Simulation summary

PBE+D3(BJ) predicts that a neutral germanium vacancy defect in germanium(IV) oxide (GeO2) (Pa-3) (24-atom simulation cell) has a net μ_spin per cell of 4 μ_B and a largest on-site spin moment of 0.255 μ_B. DFT-PBE predicts that a neutral scandium vacancy defect (site 2 of 2) in InGaSc2N4 (P3m1) (32-atom simulation cell) has a net μ_spin per cell of 3 μ_B and a largest on-site spin moment of 0.570 μ_B. DFT-PBE gives W substituting for Sb in TaSbO5 (Amm2) (1 in 4) (remark: doubtful) a net μ_spin per cell of 0.336 μ_B and a largest on-site spin moment of 0.091 μ_B. DFT-PBE predicts that carbon substituting for nitrogen (next to 3 Al and 1 Ga) in Ga3AlN2P2 (P3m1) (1 in every 8 substituted) (remark: doubtful) has a net μ_spin per cell of 0.000 μ_B and a largest on-site spin moment of 0.000 μ_B. DFT-PBE gives yttrium substituting for calcium (site 2 of 2) in BaSrCa2Sn2 (Pmn2_1) (1 in every 8 substituted) (remark: doubtful) a net μ_spin per cell of 0.000 μ_B and a largest on-site spin moment of 0.000 μ_B. revPBE gives a neutral hydrogen interstitial defect in yttrium orthoniobate (YNbO4) (P2/c) (24-atom simulation cell) a net μ_spin per cell of 1 μ_B and a largest on-site spin moment of 0.247 μ_B. DFT-PBE gives nitrogen substituting for oxygen (3-fold site) in LaSc2RuO6 (R3) (1 in every 24 substituted) a net μ_spin per cell of 5 μ_B and a largest on-site spin moment of 1.162 μ_B. mBJ gives a neutral native boron interstitial in Na3BN2 (P2_1/c) (24-atom simulation cell) a net μ_spin per cell of 1 μ_B and a largest on-site spin moment of 0.182 μ_B.